We ran HSE12s on In$_{3}$Sn$_{5}$ (Pmmm, #47) and found that its density of states N(E) averaged over approximately E$_{F}$ ± 0.4 eV is 0.475 states/eV per atom.

We ran rev-vdW-DF2 on the (100) facet of Mg$_{2}$HfO$_{4}$ (C2/m, #12) (10.6 Å slab) and found that its ionization energy is 6.53 eV.

We ran HSE06 on the point defect Au$_{Pt}$ in CaLaPt$_{4}$ (F$\bar{4}$3m, #216) (1 out of 16) and found that its ΔE$_{sub}$ is 0.67 eV.

We ran r2SCAN on the point defect v$_{Zn}^{0}$ in ordered Cd$_{0.5}$Hg$_{0.25}$Zn$_{0.25}$S (P1, #1) (32-atom supercell) and found that its avg. 1NN radial relaxation around the defect (+ outward, − inward) is 0.019 Å and its displacement d$_{max}$ of the most displaced host atom is 0.124 Å.

We ran r2SCAN on H substituting for O in ZnO (F-43m) (25% H) and found that its lattice parameter a is 4.551 Å, its average distance from the dopant site to its 4 nearest neighbors is 1.942 Å and its change in cell volume per atom is -0.845 %.

When the (100) surface of CaCo2Si2 (I4/mmm) (11.5 Å film) is calculated with MVS, the workfunction is 4.09 eV.

We ran r2SCAN+rVV10 on the point defect Te$_{Bi}$ in ullmannite-type IrBiSe (1 out of 8) (remark: doubtful) and found that its ΔE$_{sub}$ is 0.20 eV.

We ran r2SCAN on the (001) facet of HfNbSn (I4/mmm, #139) (7.6 Å slab) and found that its mean nearest-neighbour distance is 2.866 Å, its distance between the top and bottom atomic planes of the slab is 4.592 Å and its shortest interatomic distance d$_{min}$ is 2.866 Å.

When the (100) facet of InAl$_{2}$AsSb$_{2}$ (Imm2, #44) (10.8 Å slab) is calculated with PBEsol, the specific surface energy is 0.60 J/m2.

We ran r2SCAN+SOC on the (110) facet of RuIr$_{5}$ (P4/mmm, #123) (3.8 Å slab) (remark: doubtful: it includes the strain energy of another functional's geometry) and found that its specific surface energy is 3.11 J/m2.

We ran r2SCAN+rVV10 on NbMnFeAl (F$\bar{4}$3m, #216) and found that its density of states N(E) averaged over approximately E$_{F}$ ± 0.4 eV is 0.547 states/eV per atom, its spin polarisation near the Fermi level is -17.34 % and its largest local spin magnetic moment μ$_{spin}$ is 3.467 μB.

We ran LDA on the point defect Sb$_{Sn}$ in ZrSnS$_{2}$Se$_{2}$ (P$\bar{3}$m1, #164) (1 out of 4) (remark: doubtful) and found that its total spin moment m$_{s}$ of the cell is 0.495 μB and its largest local spin magnetic moment μ$_{spin}$ is 0.068 μB.

When the (11$\bar{2}$0) facet of AgCrTe$_{2}$ (R$\bar{3}$m, #166) (3.9 Å slab) is calculated with PBEsol, the specific surface energy is 0.40 J/m2.

When ordered Al$_{1.5}$Ga$_{0.5}$S$_{3}$ (Cm, #8) is calculated with r2SCAN, the volume per atom is 24.0 Å³ per atom.

We ran PBEsol on the point defect Na$_{Zr}$ in Zr$_{3}$O (R$\bar{3}$c, #167) (1 out of 24) and found that its density of states N(E) averaged over approximately E$_{F}$ ± 0.4 eV is 0.667 states/eV per atom.

When the point defect v$_{Ta}^{0}$ in Mg$_{4}$Ta$_{3}$TiN$_{8}$ (R$\bar{3}$m, #166) (supercell size: 32 atoms, reference: pure elements) is calculated with SCAN+rVV10 (remark: doubtful: it includes the strain energy of another functional's geometry), the formation energy is 4.19 eV.

We ran HSE06 on Cu substituting for Cd in Mg2CdZnO4 (I-42m) (1 in 8) and found that its theoretical HOMO-LUMO gap is 2.875 eV, its total spin moment m$_{s}$ of the cell is 1 μB and its largest local spin magnetic moment μ$_{spin}$ is 0.783 μB.

We ran r2SCAN+SOC on Ta$_{2}$Al (I4$_{1}$/amd, #141) (remark: doubtful: the average over energy may be far from the value at the Fermi level itself, and can even change the other way) and found that its density of states N(E) averaged over approximately E$_{F}$ ± 0.4 eV is 0.475 states/eV per atom.

We ran PBEsol on the (110) facet of Pb$_{7}$S$_{2}$Se$_{2}$Te$_{3}$ (P$\bar{1}$, #2) (8.5 Å slab) and found that its theoretical bandgap is 0.81 eV.

When the point defect Co$_{Ru}$ (14-fold site) in Ru$_{6}$GeSi$_{5}$ (Pmmm, #47) (1 out of 12) is calculated with HSE06, the density of states N(E) averaged over approximately E$_{F}$ ± 0.4 eV is 0.164 states/eV per atom.

When Sb substituting for Se in MnAgIn2Se4 (I-42m) (1 in 16) is calculated with r2SCAN+rVV10, the density of states N(E) averaged over approximately E$_{F}$ ± 0.4 eV is 0.263 states/eV per atom, the spin polarisation near the Fermi level is -30.01 %, the total spin moment m$_{s}$ of the cell is 18.87 μB and the largest local spin magnetic moment μ$_{spin}$ is 4.394 μB.

When a (001) surface slab of ordered Ba$_{0.75}$Sr$_{0.25}$ (around 14 Å thick, {110} surface in the parent cubic setting, substitutional La on the outermost Ba sites) is calculated with PBEsol, the mean nearest-neighbour distance is 3.617 Å, the distance between the outermost atomic planes is 10.51 Å and the distance from a substituent to the closest unsubstituted atom of the slab is 3.611 Å.

We ran SevenNet-l3i5+D3(BJ) (machine-learned potential) on Rb$_{2}$NaZrOF$_{5}$ (I4mm, #107) and found that its bulk modulus K is 39 GPa.

When the (110) surface of Au8Sn (I4/mmm) (12.5 Å film) is calculated with LDA, the workfunction is 4.90 eV.